First-principles data

r2SCAN run on MgNiRhSn (F4̄3m, No. 216) finished: imaginary dielectric function ε2 (interband only) at 3 eV = 9.9, imaginary dielectric function ε2 (interband only) at 5 eV = 7.9
r2SCAN+rVV10 run on C14H10N4 (P-1) finished: elastic stiffness C44 = 4.0 GPa, elastic stiffness C55 = 16.9 GPa, elastic stiffness C66 = 2.5 GPa, elastic stiffness C14 = -0.2 GPa, elastic stiffness C15 = 5.6 GPa, elastic stiffness C16 = -1.3 GPa
r2SCAN run on BaAl₄As₂O₁₂ (I4/m, No. 87) finished: Pugh ratio (K/G) = 2.19, vl = 7.63 km/s, transverse elastic wave velocity vt = 4.06 km/s, mean acoustic wave velocity = 4.54 km/s, θD = 620 K, minimum lattice thermal conductivity = 1.8 W/m·K
r2SCAN shifted to the HSE06 gap run on silver lead pyrophosphate (P1̄, No. 2) finished: direct optical absorption onset E_onset at 1 μm⁻¹ = 4.46 eV, calculated optical absorption onset relative to Eg = 0.47 eV, direct optical absorption onset E_onset at 10 μm⁻¹ = 5.87 eV, direct optical absorption coefficient α at λ = 589 nm = 0.00 per μm, ideal solar cell efficiency for a 0.5 μm thick absorber with direct absorption only = 0.0 %